monoclinic diarsenic tritelluride, -4.5% uniaxial strain along [001], other dimensions held
functional: rVV10
E(ε) − E(0): 9.206 meV/atom
uniaxial stress (tension positive): -2.254 GPa

Ga1 La4 Mg3 (#166), +3% uniaxial strain along [1-100], other dimensions held
functional: HSEsol
calculated band gap: 0.00 eV

S4 Se4 Ta1 V3 (#156)
functional: rVV10
ΔHf: -0.81 eV per atom

C3 Sc2 Y4 (#12)
functional: DFT-LDA
ΔHf: -0.36 eV per atom

Ba4 Cl5 Sb1 (#71)
functional: HSE06 hybrid DFT
calculated minimum direct energy gap: 1.944 eV
harmonic mean of the directional hole effective masses: 0.681 m_e

Sb2 Sc3 (#166)
functional: r²SCAN+rVV10
mean atomic volume: 25.5 Å3/atom

Au1 Sn1 (#221)
functional: r2SCAN meta-GGA
ρ: 12.04 g/cm^3
mean nearest-neighbour distance: 3.047 Å
lattice parameter a: 3.518 Å
minimum nearest-neighbour distance for Au: 3.047 Å
expt.: Au1 Sn1 (δ, NiAs type, P63/mmc): density 11.74 g/cm³

LaLuTa2O8 (C2)
functional: HSE06 hybrid DFT
remark: without LO-TO splitting
maximum zone-center phonon frequency (no LO-TO splitting): 825 cm-1